Calculated properties

Task: estimate the PBE0-D3(BJ)/SMD//B3LYP-D4 result for the aqueous cleavage of the Ga-O bond of [Ga(OH)3-OSi(OH)3]⁻ (a cluster model of a silicate of Ga) by OH⁻ (3 further explicit waters, etchant at 1 mol/L, hydrolysis) (remark: this method missed its lab check; continuum solvation is poor at so high a charge; includes the metal's uptake of water; the metal may hold too few waters; forms with a further bridge, which can be much lower, were left out).
Answer: transition-state Gibbs energy with respect to the separated reactants (Ga–O scission, 25 °C) 31.7 kJ mol⁻¹